Computed values

Calculations on (Sc, W) co-doped monoclinic Hf0.5Zr0.5O2 (P21/c) with 6.25% Sc and 3.12% W on the cation sites (cell and ions relaxed to zero stress, single Zr15Hf14Sc2WO64 SQS cell) with r2SCAN+rVV10 yield a mean Bader charge on W atoms of 3.13 e.